First-principles data

crystal	space group	case	theory	V/N [Å3/atom]
Mn2FeCo	P4/mmm	+1% uniaxial strain along [001]	GGA-PBEsol	11
InGa3P4	R3m	-	PBE+D3(BJ)	22